1. MgIrSn2 [Cmcm]: DFT (r2SCAN) unit-cell edge length a 4.089 Å, b lattice parameter 9.839 Å, c-axis length 8.118 Å, ρ 9.231 g/cm³, mean nearest-neighbour (NN) spacing 2.750 Å, shortest Ir nearest-neighbour distance 2.731 Å
2. CO2 [P42/mnm], at 1 GPa: mBEEF (remark: doubtful) direction-averaged hole mass mh (harmonic mean) 2.676 m₀
3. P4Te3S3 [Cm]: DFT (LDA) (remark: doubtful: it includes the strain energy of another functional's geometry) formation energy -0.04 eV per atom
4. NaGaW2O8 [P-3m1]: MS0 onset of the high-absorption region (α ≥ 10/μm) 5.102 eV, spectral reflectance at 589 nm 10.83 %, n(589 nm) 1.981, extinction coefficient κ (λ = 589 nm) 0.000, n(193 nm) 1.962, extinction coefficient κ (λ = 193 nm) 1.052
5. Zr3W2 [I4/mmm], +0.8% uniaxial strain along [001]: DFT-PBEsol volume per atom 19.1 A^3/atom
6. Ba2SrLu4O9 [R32]: DFT-PBEsol volume per atom 15.7 A^3/atom
7. Cd3Zn3TeS3Se2 [Cm]: GW (G0W0 from r2SCAN) theoretical energy band gap 1.93 eV
8. Mn2Fe3Pt2Ni [Pmm2], at 3 GPa: hybrid DFT (HSE06) (remark: not the ground state; doubtful: it relaxed to a cell whose proportions differ from the given one's by over 8%) magnetic moment per atom 2.48 Bohr magnetons per atom
9. Sr2CuF8 [C2/m]: hybrid DFT (HSE06) maximum local spin moment 0.554 Bohr magnetons
10. ScHfNO2 [I212121], +1% biaxial strain in the (001) plane: hybrid DFT (HSE06) theoretical lowest direct band-gap energy E_dir 3.905 eV, direction-averaged hole mass mh (harmonic mean) 0.893 m₀, energy relative to the unstrained structure 3.079 meV/atom, average in-plane normal stress (+ tensile, − compressive) 4.281 GPa
11. C14H8S6 [P21/c]: HSE06+D3(BJ) (remark: doubtful: the cell isn't fully relaxed) theoretical lowest direct band-gap energy E_dir 2.025 eV, direction-averaged hole mass mh (harmonic mean) 2.031 m₀
12. Ga2AlN2P [P3m1]: M06-SX density of states N(E) averaged over approximately EF ± 0.2 eV 0.027 states/eV per atom
13. Cu2In3Sb2 [C2/m]: DFT (r2SCAN) density of states N(E) averaged over approximately EF ± 0.2 eV 0.356 states/eV per atom
14. AsGaCl6 [R-3]: DFT (r2SCAN) Voigt–Reuss–Hill shear modulus 25.36 GPa, E_VRH 61.58 GPa, elastic constant C11 61.71 GPa, elastic constant C12 10.92 GPa, elastic constant C13 26.52 GPa
15. CdZn5Ga4 [R-3m]: SevenNet-l3i5 (machine-learned potential) volume per atom 17.7 A^3/atom
16. SrWO4 [P2/c], +3% uniaxial strain along [001]: M05 theoretical energy band gap 5.80 eV
17. In5AuAlN7 [R3m]: DFT-PBEsol theoretical energy band gap 0.00 eV
18. Ir, +1.5% shear strain between [110] and [001]: r2SCAN-L density of states N(E) averaged over approximately EF ± 0.2 eV 0.985 states/eV per atom, Fermi-surface average of vF 7.423 10⁵ m/s, energy relative to the unstrained structure 2.562 meV/atom, shear stress σs 3.775 GPa
19. C14H10Ga2Cl4O4 [P-1]: vdW-DF3-opt2 (remark: doubtful) direction-averaged hole mass mh (harmonic mean) 4.951 m₀
20. SiO2 [P6322], -2.4% uniaxial strain along [0001]: hybrid DFT (HSE06) unit-cell edge length a 5.134 Å, c-axis length 8.347 Å, ρ 2.095 g/cm³, mean nearest-neighbour (NN) spacing 1.595 Å, shortest O nearest-neighbour distance 1.585 Å, maximum distance from O to its first-shell neighbors 1.605 Å; vs observed: unstrained SiO2 (amorphous, fused quartz): density 2.2 g/cm³ (298 K); unstrained SiO2 (β-tridymite (intermediate), P6322): a = 5.01 Å
21. Na2AuCoO4 [Pm], at 2 GPa: DFT-PBEsol magnetic moment per atom 0.00 Bohr magnetons per atom
22. Y4C3 [I-43d], at 3 GPa: DFT (r2SCAN) theoretical lowest direct band-gap energy E_dir 0.676 eV
23. TaCu8 [I4/mmm]: SevenNet-0 (machine-learned potential) elastic constant C44 50.27 GPa, VRH Poisson's ratio 0.383, longitudinal wave speed cL in a polycrystal 4.172 km/s, transverse wave speed cT in a polycrystalline solid 1.816 km/s, elastic Debye temperature θD 262.9 K
24. Mo3Pt5 [P4/mmm]: hybrid DFT (HSE06) theoretical energy band gap 0.00 eV